| formula | space group | system | functional | remark | result |
|---|---|---|---|---|---|
| Ba4In2O | P21/m | neutral O vacancy, 28-atom cell | DFT (r2SCAN) | - | mean outward shift of the defect site's first shell of neighbours 0.218 Å; largest shift of a host atom 0.333 Å |
| ordered Sc$_{0.875}$Ga$_{0.125}$N | C2/m | neutral N vacancy (V$_{N}$) (site 3 of 4), 32 atoms/cell | DFT (r2SCAN) | - | mean outward shift of the defect site's first shell of neighbours 0.075 Å; largest shift of a host atom 0.090 Å |
| IrCo | I41/amd | neutral Ir vacancy, 36-atom cell | DFT (PBEsol) | - | mean outward shift of the defect site's first shell of neighbours -0.036 Å; largest shift of a host atom 0.050 Å |
| Ni$_5$Ge$_3$ | P6$_3$/mcm | neutral Ni vacancy (V$_{Ni}$) (5-fold site), 32 atoms/cell | DFT (r2SCAN) | - | mean outward shift of the defect site's first shell of neighbours -0.075 Å; largest shift of a host atom 0.187 Å |
| ordered InP$_{0.5}$As$_{0.5}$ | Cm | neutral As-on-P antisite (As$_{P}$) (site 1 of 2), 32 atoms/cell | hybrid DFT (HSE06) | - | mean outward shift of the defect site's first shell of neighbours 0.062 Å; largest shift of a host atom 0.063 Å |
| Ga7AlP4As4 | R3m | neutral Al-on-As antisite (site 1 of 4), 48-atom cell | DFT (r2SCAN) | - | mean outward shift of the defect site's first shell of neighbours 0.032 Å; largest shift of a host atom 0.087 Å |
| NiNb$_4$As | P4/mcc | neutral As-on-Ni antisite (As$_{Ni}$), 24 atoms/cell | DFT (r2SCAN) | - | mean outward shift of the defect site's first shell of neighbours 0.043 Å; largest shift of a host atom 0.055 Å |
| NiPtFe | P4mm | neutral Fe-on-Pt antisite (Fe$_{Pt}$) (next to 5 Ni and 8 Pt), 24 atoms/cell | DFT (r2SCAN) | - | mean outward shift of the defect site's first shell of neighbours -0.038 Å; largest shift of a host atom 0.143 Å |
| ScAgH$_4$Cr$_2$O$_{10}$ | P$\bar{1}$ | neutral O vacancy (V$_{O}$) (site 3 of 5), 36 atoms/cell | DFT (r2SCAN) | - | mean outward shift of the defect site's first shell of neighbours 0.704 Å; largest shift of a host atom 1.020 Å |
| Sn$_3$Si$_5$C$_3$Ge$_5$ | Pm | neutral Si vacancy (V$_{Si}$) (site 2 of 5), 32 atoms/cell | DFT (r2SCAN) | doubtful: the result may have an error that comes from the set-up or the analysis | mean outward shift of the defect site's first shell of neighbours 0.387 Å |
| Mg2Zn2Se3Te | Cm | neutral Zn vacancy (next to 4 Se), 32-atom cell | DFT (r2SCAN) | - | mean outward shift of the defect site's first shell of neighbours 0.022 Å; largest shift of a host atom 0.180 Å |
| Mo$_2$TaTi | P4mm | neutral Ti-on-Mo antisite (Ti$_{Mo}$) (8-fold site), 32 atoms/cell | DFT (r2SCAN) | - | mean outward shift of the defect site's first shell of neighbours 0.030 Å; largest shift of a host atom 0.035 Å |
| Sn$_3$PbBa$_4$O$_{12}$ | Im$\bar{3}$m | neutral Sn vacancy (V$_{Sn}$), 40 atoms/cell | DFT (r2SCAN) | - | mean outward shift of the defect site's first shell of neighbours 0.120 Å; largest shift of a host atom 0.149 Å |
| NbTiY$_2$Ge$_2$ | P$\bar{4}$m2 | neutral Nb-on-Y antisite (Nb$_{Y}$), 24 atoms/cell | DFT (r2SCAN) | - | mean outward shift of the defect site's first shell of neighbours -0.038 Å; largest shift of a host atom 0.092 Å |
| La2YNi | Pnma | neutral La-on-Y antisite, 32-atom cell | DFT (PBEsol) | - | mean outward shift of the defect site's first shell of neighbours 0.011 Å; largest shift of a host atom 0.053 Å |
| Sn$_3$Ge$_4$Si$_5$ | Pm | neutral Ge-on-Si antisite (Ge$_{Si}$) (site 3 of 5), 24 atoms/cell | DFT (r2SCAN) | - | mean outward shift of the defect site's first shell of neighbours 0.034 Å; largest shift of a host atom 0.037 Å |